Computed values

When an O atom (neighbours Ga at 1.79 Å (which has 3 O), Zn at 1.89 Å (4 O), Zn at 1.91 Å (5 O); 2.78 Å from the defect) at an O vacancy (charge +1; the missing O was bonded to 2 Ga and 1 Zn; nearest metals Ga at 1.7 Å, Ga at 1.9 Å, Zn at 2.6 Å, Zn at 2.8 Å and Ga at 3.3 Å) in gallium zinc oxide (amorphous, 1 Ga per 1 Zn) is calculated with LAK on r2SCAN geometries (remark: a learned potential made the glass; it may ionize in a larger cell; this form is never the stable one in HSE06), the s-orbital spin population in the atom's PAW sphere is 0.005 electrons and the p-projected spin density integrated over the atomic PAW sphere is 0.049 electrons.

When an O atom (neighbours Ga at 1.85 Å (which has 4 O), In at 2.14 Å (4 O), Zn at 2.17 Å (4 O), Zn at 2.48 Å (5 O); 1.66 Å from the defect) at an O vacancy (charge +1; the missing O was bonded to 1 In, 1 Ga and 1 Zn; nearest metals In at 1.8 Å, Ga at 2.2 Å, Zn at 2.2 Å, Zn at 2.8 Å and Ga at 3.0 Å) in amorphous InGaZnO4 (cooled at 3 K/ps) is calculated with r²SCAN (remark: a learned potential made the glass; it may ionize in a larger cell; this form is never the stable one in HSE06), the s-orbital spin population in the atom's PAW sphere is 0.008 electrons and the p-projected spin density integrated over the atomic PAW sphere is 0.062 electrons.

When a Zn atom (neighbours O at 1.90, 1.93 and 2.01 Å; nearest metal Zn at 2.75 Å; 1.76 Å from the defect) at an O vacancy (charge +1; the missing O was bonded to 1 In and 2 Zn; nearest metals Zn at 1.8 Å, In at 1.9 Å, Zn at 1.9 Å, Zn at 2.9 Å and In at 3.0 Å) in amorphous InGaZnO_x (In/Ga/Zn molar ratio 1/1/4) is calculated with LAK on r2SCAN geometries (remark: a learned potential made the glass; this form is never the stable one in HSE06), the s-orbital spin population in the atom's PAW sphere is 0.019 electrons, the p-projected spin density integrated over the atomic PAW sphere is 0.039 electrons and the nd↑ − nd↓ in the atom's PAW sphere is 0.012 electrons.

We ran HSE06 on r2SCAN geometries on a Ga atom (neighbours O at 1.90, 1.94, 1.99 and 2.03 Å; nearest metal In at 3.03 Å; 1.85 Å from the defect) with the most spin in its sphere at an O vacancy (charge +1; the missing O was bonded to 2 Ga; nearest metals Ga at 1.9 Å, Ga at 2.4 Å, Zn at 2.7 Å, Ga at 2.9 Å and Zn at 3.0 Å) in amorphous InGaZnO_x (In/Ga/Zn molar ratio 1/4/1) (remark: a learned potential made the glass; this form is never the stable one in HSE06) and found that its s-orbital spin population in the atom's PAW sphere is 0.128 electrons, its p-projected spin density integrated over the atomic PAW sphere is 0.094 electrons and its nd↑ − nd↓ in the atom's PAW sphere is 0.008 electrons.

We ran r²SCAN on an H atom (neighbours Ga at 1.58 Å (which has 3 O); nearest O at 2.45 and 2.64 Å) at an O vacancy holding one H (charge 0; as H on metal; the missing O was bonded to 2 Ga and 1 Zn; nearest metals Ga at 1.6 Å, Zn at 2.1 Å, Ga at 2.3 Å, Ga at 3.1 Å and Zn at 3.1 Å) in amorphous InGaZnO_x (In/Ga/Zn molar ratio 1/2/1) (remark: a learned potential made the glass; this form is never the stable one in HSE06) and found that its s-orbital spin population in the atom's PAW sphere is 0.010 electrons.

When an H atom (neighbours Ga at 1.58 Å (which has 3 O), In at 2.23 Å (4 O); nearest O at 2.29 and 2.47 Å) at an O vacancy holding one H (charge 0; as H on metal; the missing O was bonded to 2 In, 1 Ga and 1 Zn; nearest metals In at 2.0 Å, In at 2.1 Å, In at 2.5 Å, Zn at 2.6 Å and Ga at 3.2 Å) in amorphous In-Ga-Zn oxide (In:Ga:Zn = 3:1:1) is calculated with LAK on r2SCAN geometries (remark: a learned potential made the glass; this form is never the stable one in HSE06), the s-orbital spin population in the atom's PAW sphere is 0.012 electrons.

We ran HSE06 on r2SCAN geometries on an H atom (neighbours Ga at 1.68 Å (which has 4 O), Ga at 1.68 Å (4 O); nearest O at 2.39 and 2.55 Å) at an O vacancy holding one H (charge 0; as H on metal; the missing O was bonded to 3 Ga; nearest metals Ga at 1.5 Å, Ga at 2.0 Å, Ga at 2.7 Å, Zn at 2.8 Å and Zn at 3.4 Å) in amorphous Ga-Zn oxide (Ga:Zn = 2:1) (remark: a learned potential made the glass; this form is never the stable one in HSE06) and found that its s-orbital spin population in the atom's PAW sphere is 0.001 electrons.

We ran HSE06 on r2SCAN geometries on a Ga atom (neighbours O at 1.81, 1.83 and 1.90 Å; nearest metal Ga at 2.88 Å; 1.77 Å from the defect) with the most spin in its sphere at an O vacancy (charge +1; the missing O was bonded to 1 In and 2 Ga; nearest metals Ga at 1.8 Å, Ga at 1.9 Å, In at 2.3 Å, In at 3.5 Å and Ga at 3.6 Å) in amorphous In-Ga oxide (In:Ga = 1:1) (remark: a learned potential made the glass; this form is never the stable one in HSE06) and found that its s-orbital spin population in the atom's PAW sphere is 0.058 electrons, its p-projected spin density integrated over the atomic PAW sphere is 0.084 electrons and its nd↑ − nd↓ in the atom's PAW sphere is 0.014 electrons.

When an O atom (neighbours Zn at 1.98 Å (which has 4 O), Zn at 1.99 Å (5 O), Zn at 2.04 Å (4 O), In at 2.20 Å (5 O); 2.46 Å from the defect) at interstitial H (charge 0; as H on metal; nearest metals Zn at 1.7 Å, In at 2.5 Å, Zn at 3.1 Å, In at 3.1 Å and In at 3.3 Å) in amorphous InGaZnO_x (In/Ga/Zn molar ratio 5/1/6) is calculated with r²SCAN (remark: a learned potential made the glass; the structure isn't a minimum in HSE06; this form is never the stable one in HSE06), the s-orbital spin population in the atom's PAW sphere is 0.005 electrons and the p-projected spin density integrated over the atomic PAW sphere is 0.109 electrons.

We ran LAK on r2SCAN geometries on an In atom (neighbours O at 2.07, 2.18, 2.19, 2.19, 2.32 and 2.52 Å; nearest metal Zn at 2.98 Å; 4.1 Å from the defect) at an O vacancy (charge +1; the missing O was bonded to 1 Ga and 2 Zn; nearest metals Ga at 1.7 Å, Zn at 2.0 Å, Zn at 2.1 Å, Zn at 3.0 Å and Ga at 3.5 Å) in amorphous In-Ga-Zn oxide (In:Ga:Zn = 2:1:3) (remark: a learned potential made the glass; this form is never the stable one in HSE06) and found that its s-orbital spin population in the atom's PAW sphere is 0.002 electrons, its p-projected spin density integrated over the atomic PAW sphere is 0.001 electrons and its nd↑ − nd↓ in the atom's PAW sphere is 0.000 electrons.

When a Ga atom (neighbours O at 1.85, 1.86 and 1.86 Å; nearest metal In at 2.89 Å; 1.96 Å from the defect) with the most spin in its sphere at an O vacancy holding one H (charge 0; as H on metal; the missing O was bonded to 1 In, 2 Ga and 1 Zn; nearest metals In at 1.8 Å, Ga at 2.0 Å, Zn at 2.2 Å, Ga at 2.5 Å and Ga at 3.5 Å) in amorphous In-Ga-Zn oxide (In:Ga:Zn = 3:2:1) is calculated with LAK on r2SCAN geometries (remark: a learned potential made the glass; it may ionize in a larger cell; this form is never the stable one in HSE06), the s-orbital spin population in the atom's PAW sphere is 0.067 electrons, the p-projected spin density integrated over the atomic PAW sphere is 0.078 electrons and the nd↑ − nd↓ in the atom's PAW sphere is 0.008 electrons.

We ran HSE06 on r2SCAN geometries on an In atom (neighbours O at 2.15, 2.16, 2.18, 2.19 and 2.24 Å; nearest metal Zn at 3.00 Å; 3.81 Å from the defect) at an O vacancy (charge +1; the missing O was bonded to 3 In and 1 Zn; nearest metals In at 1.8 Å, In at 2.2 Å, Zn at 2.2 Å, In at 2.8 Å and In at 3.6 Å) in amorphous In-Zn oxide (In:Zn = 2:1) (remark: a learned potential made the glass; it may ionize in a larger cell; this form is never the stable one in HSE06) and found that its s-orbital spin population in the atom's PAW sphere is 0.003 electrons, its p-projected spin density integrated over the atomic PAW sphere is 0.000 electrons and its nd↑ − nd↓ in the atom's PAW sphere is 0.000 electrons.

We ran r²SCAN on a Zn atom (neighbours O at 1.96, 1.97, 1.98 and 1.99 Å; nearest metal Ga at 3.14 Å; 5.21 Å from the defect) at interstitial H (charge 0; as a hydroxyl; nearest metals Ga at 2.4 Å, Zn at 2.5 Å, Ga at 2.6 Å, Zn at 2.7 Å and Zn at 2.8 Å) in amorphous Ga-Zn oxide (Ga:Zn = 1:2) (remark: a learned potential made the glass; this form is never the stable one in HSE06) and found that its s-orbital spin population in the atom's PAW sphere is 0.004 electrons, its p-projected spin density integrated over the atomic PAW sphere is 0.003 electrons and its nd↑ − nd↓ in the atom's PAW sphere is 0.003 electrons.

We ran HSE06 on r2SCAN geometries on a Ga atom (neighbours O at 1.83, 1.84 and 1.97 Å; H at 1.61 Å; nearest metal Zn at 2.93 Å; 1.61 Å from the defect) at an O vacancy holding one H (charge 0; as H on metal; the missing O was bonded to 1 In, 1 Ga and 2 Zn; nearest metals Ga at 1.8 Å, Zn at 2.3 Å, In at 2.5 Å, Zn at 2.5 Å and Ga at 3.4 Å) in amorphous InGaZnO_x (In/Ga/Zn molar ratio 1/1/2) (remark: a learned potential made the glass; this form is never the stable one in HSE06) and found that its s-orbital spin population in the atom's PAW sphere is 0.019 electrons, its p-projected spin density integrated over the atomic PAW sphere is 0.025 electrons and its nd↑ − nd↓ in the atom's PAW sphere is 0.003 electrons.

When a Ga atom (neighbours O at 1.81, 1.84, 1.87 and 1.88 Å; nearest metal Zn at 2.89 Å; 2.83 Å from the defect) at interstitial H (charge 0; as H on metal; nearest metals Zn at 1.7 Å, Zn at 1.7 Å, Ga at 2.8 Å, Zn at 2.8 Å and Zn at 3.1 Å) in amorphous InGaZnO_x (In/Ga/Zn molar ratio 1/3/6) is calculated with HSE06 on r2SCAN geometries (remark: a learned potential made the glass; the structure isn't a minimum in HSE06; this form is never the stable one in HSE06), the s-orbital spin population in the atom's PAW sphere is -0.002 electrons, the p-projected spin density integrated over the atomic PAW sphere is -0.003 electrons and the nd↑ − nd↓ in the atom's PAW sphere is 0.001 electrons.

When a Zn atom (neighbours O at 1.94, 1.95 and 2.02 Å; nearest metal Zn at 2.76 Å; 1.75 Å from the defect) at an O vacancy (charge +1; the missing O was bonded to 4 Zn; nearest metals Zn at 1.8 Å, Zn at 1.9 Å, Zn at 2.4 Å, Zn at 3.0 Å and Zn at 3.1 Å) in gallium zinc oxide (amorphous, 1 Ga per 5 Zn) is calculated with HSE06 on r2SCAN geometries (remark: a learned potential made the glass; this form is never the stable one in HSE06), the s-orbital spin population in the atom's PAW sphere is 0.054 electrons, the p-projected spin density integrated over the atomic PAW sphere is 0.053 electrons and the nd↑ − nd↓ in the atom's PAW sphere is 0.009 electrons.

We ran HSE06 on r2SCAN geometries on an O atom (neighbours Zn at 2.01 Å (which has 4 O), Zn at 2.03 Å (4 O), In at 2.20 Å (5 O), In at 2.32 Å (6 O); 3.14 Å from the defect) at an O vacancy (charge +1; the missing O was bonded to 4 Zn; nearest metals Zn at 1.9 Å, Zn at 2.1 Å, Zn at 2.3 Å, Zn at 2.4 Å and Zn at 3.4 Å) in indium zinc oxide (amorphous, 1 In per 3 Zn) (remark: a learned potential made the glass; the structure isn't a minimum in HSE06; it may ionize in a larger cell; this form is never the stable one in HSE06) and found that its s-orbital spin population in the atom's PAW sphere is 0.004 electrons and its p-projected spin density integrated over the atomic PAW sphere is 0.026 electrons.

We ran HSE06 on r2SCAN geometries on an O atom (neighbours Ga at 1.83 Å (which has 4 O), Ga at 2.05 Å (6 O), Ga at 2.08 Å (4 O), Ga at 2.14 Å (5 O); 2.99 Å from the defect) at an O vacancy (charge +1; the missing O was bonded to 3 Ga; nearest metals Ga at 1.9 Å, Ga at 2.3 Å, Ga at 2.9 Å, Ga at 3.2 Å and Ga at 3.5 Å) in Ga₂O₃ in the amorphous state (remark: a learned potential made the glass; this form is never the stable one in HSE06) and found that its s-orbital spin population in the atom's PAW sphere is 0.007 electrons and its p-projected spin density integrated over the atomic PAW sphere is 0.041 electrons.

We ran r²SCAN on an O atom (neighbours Zn at 2.00 Å (which has 4 O), Zn at 2.01 Å (4 O), Zn at 2.05 Å (4 O), In at 2.06 Å (4 O); 2.7 Å from the defect) at an O vacancy (charge +1; the missing O was bonded to 3 In; nearest metals In at 2.1 Å, In at 2.1 Å, In at 2.5 Å, Zn at 2.9 Å and In at 3.3 Å) in amorphous InGaZnO_x (In/Ga/Zn molar ratio 4/2/3) (remark: a learned potential made the glass; it may ionize in a larger cell; this form is never the stable one in HSE06) and found that its s-orbital spin population in the atom's PAW sphere is 0.010 electrons and its p-projected spin density integrated over the atomic PAW sphere is 0.071 electrons.

When an In atom (neighbours O at 2.09, 2.10, 2.12, 2.21 and 2.31 Å; nearest metal Ga at 3.13 Å; 2.37 Å from the defect) at an O vacancy (charge +1; the missing O was bonded to 2 In and 2 Ga; nearest metals In at 2.0 Å, In at 2.4 Å, Ga at 2.4 Å, Ga at 2.7 Å and Zn at 3.1 Å) in amorphous InGaZnO_x (In/Ga/Zn molar ratio 2/3/1) is calculated with LAK on r2SCAN geometries (remark: a learned potential made the glass; it may ionize in a larger cell; this form is never the stable one in HSE06), the s-orbital spin population in the atom's PAW sphere is 0.012 electrons, the p-projected spin density integrated over the atomic PAW sphere is 0.008 electrons and the nd↑ − nd↓ in the atom's PAW sphere is 0.005 electrons.

We ran r²SCAN on an O atom (neighbours Ga at 1.84 Å (which has 5 O), Zn at 1.89 Å (4 O), Zn at 1.90 Å (3 O); 2.58 Å from the defect) at an O vacancy holding two H (charge +1; as two H on metals; the missing O was bonded to 2 Ga and 2 Zn; nearest metals Ga at 2.0 Å, Zn at 2.0 Å, Zn at 2.3 Å, Ga at 2.4 Å and Ga at 3.3 Å) in gallium zinc oxide (amorphous, 5 Ga per 1 Zn) (remark: a learned potential made the glass; this form is never the stable one in HSE06) and found that its s-orbital spin population in the atom's PAW sphere is 0.003 electrons and its p-projected spin density integrated over the atomic PAW sphere is 0.080 electrons.

When a Zn atom (neighbours O at 1.87, 1.91 and 2.00 Å; H at 1.63 Å; nearest metal Zn at 2.85 Å; 1.63 Å from the defect) at interstitial H (charge 0; as H on metal; nearest metals Zn at 1.6 Å, Zn at 1.9 Å, In at 2.4 Å, Zn at 3.1 Å and Zn at 3.2 Å) in indium zinc oxide (amorphous, 1 In per 1 Zn) is calculated with LAK on r2SCAN geometries (remark: a learned potential made the glass; the structure isn't a minimum in HSE06; this form is never the stable one in HSE06), the s-orbital spin population in the atom's PAW sphere is -0.007 electrons, the p-projected spin density integrated over the atomic PAW sphere is 0.021 electrons and the nd↑ − nd↓ in the atom's PAW sphere is 0.071 electrons.

We ran LAK on r2SCAN geometries on an O atom (neighbours In at 2.09 Å (which has 5 O), In at 2.17 Å (6 O), In at 2.22 Å (5 O); 3.27 Å from the defect) at an O vacancy (charge +1; the missing O was bonded to 3 In; nearest metals In at 2.3 Å, In at 2.4 Å, In at 2.8 Å, In at 3.0 Å and In at 3.2 Å) in indium zinc oxide (amorphous, 5 In per 1 Zn) (remark: a learned potential made the glass; it may ionize in a larger cell; this form is never the stable one in HSE06) and found that its s-orbital spin population in the atom's PAW sphere is 0.006 electrons and its p-projected spin density integrated over the atomic PAW sphere is 0.054 electrons.

We ran HSE06 on r2SCAN geometries on an O atom (neighbours Ga at 1.85 Å (which has 4 O), Zn at 1.89 Å (4 O), In at 2.16 Å (4 O); 2.81 Å from the defect) at an O vacancy (charge +1; the missing O was bonded to 2 In and 2 Zn; nearest metals In at 2.0 Å, Zn at 2.1 Å, Zn at 2.3 Å, In at 2.8 Å and Zn at 3.2 Å) in amorphous InGaZnO_x (In/Ga/Zn molar ratio 1/3/2) (remark: a learned potential made the glass; this form is never the stable one in HSE06) and found that its s-orbital spin population in the atom's PAW sphere is 0.013 electrons and its p-projected spin density integrated over the atomic PAW sphere is 0.057 electrons.